Computed values

With PBEsol, we obtain for a manganese dopant on a cobalt site (Mn_Co) (next to 6 Co and 6 Cu) in Co4NiCu3 (R-3m) (1 in every 16 substituted) (remark: doubtful) a net magnetic moment of the simulation cell (spin only) of 28.18 μB. With PBEsol, we obtain for a tin dopant on a vanadium site (Sn_V) in TaVO5 (P4/nmm) (1 in every 4 substituted) a net magnetic moment of the simulation cell (spin only) of 0.927 μB and a largest on-site spin moment of 0.069 μB. With r2SCAN+rVV10, we obtain for a substitutional germanium impurity (Ge_Co) in α-cobalt (P63/mmc) (1 in every 36 substituted) (remark: doubtful) a net magnetic moment of the simulation cell (spin only) of 60.02 μB. With PBEsol+D3, we obtain for an oxygen dopant on a fluorine site (O_F) (site 1 of 3) in CaCuF5 (C2/c) (10% O substitution) (remark: not the ground state; doubtful: the moment doesn't fit the electron count, so bands are partly filled on this k-mesh) a net magnetic moment of the simulation cell (spin only) of 3.8 μB and a largest on-site spin moment of 0.800 μB. Calculations on In7FeSe8 (Pm) (intermediate defect pair) with LDA (remark: doubtful: the moment doesn't fit the electron count, so bands are partly filled on this k-mesh) yield a net magnetic moment of the simulation cell (spin only) of 7.534 μB and a largest on-site spin moment of 3.037 μB. With r2SCAN, we obtain for a neutral rubidium vacancy (V_Rb) (next to 6 K, 2 Rb and 6 Sb) in Rb3K2AgSb2 (R-3m) (periodic cell with 32 atoms) a net magnetic moment of the simulation cell (spin only) of 0.999 μB and a largest on-site spin moment of 0.046 μB. Calculations on a palladium dopant on a magnesium site (Pd_Mg) in wolframite-type magnesium molybdate (1 in every 4 substituted) with WC yield a net magnetic moment of the simulation cell (spin only) of 2 μB and a largest on-site spin moment of 1.129 μB. Calculations on a neutral Eu vacancy in Eu2H3Cl (P-3m1) (24-atom cell) with PBEsol+SOC (remark: doubtful) yield a net magnetic moment of the simulation cell (spin only) of 46.72 μB, a largest on-site spin moment of 6.454 μB and a largest orbital moment magnitude on any atom of 0.538 μB. Calculations on a phosphorus dopant on a selenium site (P_Se) (site 1 of 3) in TiSn4S7Se3 (P3m1) (16.7% P substitution) with r2SCAN+rVV10 (remark: doubtful) yield a net magnetic moment of the simulation cell (spin only) of 0.102 μB and a largest on-site spin moment of 0.038 μB. With LDA, we obtain for neutral interstitial hydrogen (H_i) in K2Ca2PAs (P4mm) (periodic cell with 24 atoms) a net magnetic moment of the simulation cell (spin only) of 1 μB and a largest on-site spin moment of 0.290 μB. Calculations on a sodium dopant on a silicon site (Na_Si) in zinc blende SiGe (F-43m) (1 in every 27 substituted) with HSE06 (remark: doubtful) yield a net magnetic moment of the simulation cell (spin only) of 1 μB. With r2SCAN, we obtain for an antimony dopant on a tellurium site (Sb_Te) in K2Li2SeTe (P4mm) (1 in every 4 substituted) a net magnetic moment of the simulation cell (spin only) of 1 μB and a largest on-site spin moment of 0.393 μB. With PBEsol+SOC, we obtain for a lead dopant on a silver site (Pb_Ag) in RbAgZnSe2 (C2/m) (1 in every 6 substituted) a net magnetic moment of the simulation cell (spin only) of 0.940 μB, a largest on-site spin moment of 0.219 μB and a largest orbital moment magnitude on any atom of 0.086 μB. Calculations on a niobium dopant on a germanium site (Nb_Ge) in pyrite-type GeN2 (1 in every 16 substituted) with r2SCAN yield a net magnetic moment of the simulation cell (spin only) of 1 μB. Calculations on Re substituting for Zn in LiNbO3-type ZnSnO3 (R3c) (1 in 8) with PBEsol yield a net magnetic moment of the simulation cell (spin only) of 3 μB. Calculations on Te substituting for Fe in rhombohedral BiFeO3 (R3c) (1 in 8) with r2SCAN+rVV10 yield a net magnetic moment of the simulation cell (spin only) of 4.002 μB and a largest on-site spin moment of 3.858 μB.